Calculated properties

Compound & Space group & System & Functional & Remark & Heat of formation [eV per atom] \\
\hline
cerium bismuth aluminum oxide (Ce2BiAlO6) & P4/mmm & - & GGA-PBEsol & - & -2.2 \\
CdBi2 intermetallic & I4_122 & - & PET-OMAD-S (machine-learned potential) & - & 0.1 \\
LiCd2Al2 intermetallic & P4/nmm & - & PET-OMAD-S (machine-learned potential) & - & 0.1 \\
copper lead titanium oxide (Cu2PbTiO4) & I-4m2 & - & MACE-MPA-0 (machine-learned potential) & - & -1.4 \\
ZrGeSi2O8 & Cmm2 & - & GGA-PBE & doubtful: it includes the strain energy of another functional's geometry & -2.4 \\
TaO2 & Pbca & - & MACE-MPA-0 (machine-learned potential) & - & -2.7 \\
HfGe2SiO8 & Cmm2 & - & optB86b-vdW & doubtful: it includes the strain energy of another functional's geometry & -2.5 \\
TiTaCo6 intermetallic & P4/mmm & - & SevenNet-l3i5 (machine-learned potential) & - & -0.3 \\
O3-NiO2 & - & initially R-3m & LDA & - & -1.0 \\
TaWCo6 & P-6m2 & - & MS2 & doubtful: it includes the strain energy of another functional's geometry & -0.2 \\
barium scandium indium silicide (BaScInSi2) & Cmmm & - & GGA-PBE & - & -0.3 \\
MoCrSb4 & P2/m & - & GGA-PBEsol & - & 0.1 \\
titanium chromium silicide (Ti3Cr9Si4) & Pm & - & GGA-PBE & - & -0.4 \\
scandium indium aluminum nitride (ScInAl2N4) & I-4 & - & optB88-vdW & - & -1.3 \\
gold lead hafnium oxide (Au2PbHfO4) & P-3m1 & - & MACE-MPA-0 (machine-learned potential) & - & -1.4 \\
manganese tin telluride (MnSn3Te4) & Pm-3m & - & AM05 & doubtful: it includes the strain energy of another functional's geometry & -0.1 \\